Simulation summary

formula	space group	method	mean atomic volume [Å³ per atom]
Zn2Be5O7	C2, #5	r2SCAN	8.0
BeSc2GeS6	P21/c, #14	r2SCAN	21.8